Task: estimate the DD-PBE0 on HSE06 geometries result for a carbon dopant on an oxygen site (CO) in m-hafnium oxide (charge -1, spin 1/2, on the O site with 4 Hf at a mean 2.20 Å, about C1 symmetry, nucleus: O with 4 Hf at 2.12 to 2.29 Å, 2.68 Å from the atom with the most spin) (remark: this charge is never the stable one).
Answer: ¹⁷O A_iso -17.9 MHz, electron–nuclear dipolar coupling constant T for ¹⁷O (A∥ = A_iso + 2T) -5.37 MHz, nuclear quadrupole coupling constant of ¹⁷O -0.76 MHz and Voronoi spin population of the atom 0.035 electrons

Task: estimate the hybrid DFT (HSE06) result for an oxygen divacancy (VO–VO) in low quartz (silica) (charge -1, spin 1/2, about C2 symmetry, nucleus: O with 2 Si at 1.61 Å, 3.67 Å from the atom with the most spin, mean of 2 alike).
Answer: ¹⁷O A_iso -6.08 MHz, electron–nuclear dipolar coupling constant T for ¹⁷O (A∥ = A_iso + 2T) -0.68 MHz, nuclear quadrupole coupling constant of ¹⁷O -5.58 MHz, nuclear quadrupole coupling asymmetry η 0.15, Voronoi spin population of the atom 0.016 electrons and PAW-sphere s spin population of the atom 0.001 electrons

Task: estimate the DD-PBE0 on HSE06 geometries result for a magnesium dopant on an aluminum site (MgAl) in sapphire (alumina) (charge +1, spin 1, about C1 symmetry, nucleus: O with 3 Al at 1.86 to 2.04 Å, 6.18 Å from the atom with the most spin).
Answer: ¹⁷O A_iso -25.8 MHz, electron–nuclear dipolar coupling constant T for ¹⁷O (A∥ = A_iso + 2T) -56.4 MHz, nuclear quadrupole coupling constant of ¹⁷O -12.6 MHz and Voronoi spin population of the atom 0.715 electrons